{"formula": "EtCp adsorbed on Si-terminated NiSi2(111) precovered with 15.6 Si per nm²", "case": "surface cell area 1.15 nm²", "xc": "r²SCAN+rVV10//rev-vdW-DF2", "remark": "the same calculation in rev-vdW-DF2 missed its lab check on clean surfaces", "ΔE_form (ref. CH₄(g) and H₂(g)) [eV]": 6.64}